Calculated properties

Compound & Symmetry & Theory & Reflection dip wavelength λ_dip [nm] & Reflectivity at the dip [%] \\
\hline
AlGaPd4Sc2 & #123 & r2SCAN & 530 & 28 \\